Calculated properties

formula	symmetry	functional	lattice constant a [Å]	cell parameter along the b axis [Å]	unit cell dimension c [Å]	D_calc [g/cm^3]	⟨dNN⟩ [Å]	d_min(Cr–first shell) [Å]
TaWCr2P4	Amm2, orthorhombic	r2SCAN meta-GGA	3.164	6.260	11.07	8.980	2.375	2.339